Simulation summary

Compound	Space group	Theory	Remark	Result
Co8(PO4)4BrF3	P1	r2SCAN+U	-	bulk elastic modulus 126 GPa
V2C (divanadium carbide)	No. 164	RPA on RPBE's orbitals, for r2SCAN's lowest face	-	surface energy γ (RPA) 2.75 J m-2
Ag16 Hg8 Mo1 Se32 Sn7	No. 8	r2SCAN+rVV10	-	atomic volume 27.5 Å3/atom
Gd2 I2 P1	No. 164	r2SCAN+rVV10	-	magnetic moment per atom 0.00 μ_B/atom
GeSb4Te6S	P-3m1	HSE06+D3	-	computed minimum direct energy gap 0.28 eV; computed band gap in the presence of spin-orbit coupling 0.06 eV; theoretical density 6.64 g/cm^3; decomposition energy ΔE_d (compound minus competing phases) 17 meV atom⁻¹
In3 Sc2(121) slab	No. 83	DFT-r2SCAN	-	surface energy γ 0.93 J m-2
Rb2Cr2O7 (rubidium dichromate)	No. 2	DFT-r2SCAN	-	elastic shear modulus 6 GPa; Young modulus 17 GPa
L21 Cu2HfAl(110) slab	-	DFT-r2SCAN	on (110)	r2SCAN N2(g) dissociative chemisorption barrier 0.00 eV
In1 Mo6 S8	No. 148	DFT-r2SCAN	-	formation enthalpy -0.77 eV atom⁻¹
Al6 Cu5	No. 71	DFT-r2SCAN	-	atomic volume 13.6 Å3/atom
BiScSe3	P21/m	DD-r2SCANH with spin-orbit coupling	-	computed band gap E_g 0.96 eV
NaSCN	Pnma	DFT-r2SCAN	-	bulk elastic modulus 17 GPa